Sc2Ir6B (No. 225), gap: HSE06, wavelength: 365, period: 100, width: 30, height: 150 | PBEsol, with independent particles | optical constant n of the film at a wavelength of 365 nm 3.43 | film k at 365 nm 3.34
CdGaSbS (No. 160) | r²SCAN+rVV10 | bulk modulus B 58 GPa
LiNbN2 (Pnma) | r2SCAN | volume per atom 11.8 Å^3/atom
LaScHg (No. 129) | r2SCAN | magnetic moment 0.00 μB/atom
Ca2MnO4 (No. 139) | Meep, on r²SCAN with the gap of HSE06 | WGP ER (λ = 248 nm) 28.1 dB | pass-axis transmittance of the wire grid at 248 nm 46 %
PdSO4 (No. 15) | HSE06 | calculated band-gap energy 3.15 eV
Co2Pt3 (No. 139) | r2SCAN | magnetic moment 1.06 μB/atom
AgIn2SbTe2 (No. 119) | r2SCAN | calculated density 5.73 g/cm^3 | energy relative to the most stable decomposition products 8 meV atom⁻¹ | cohesive energy 2.78 eV per atom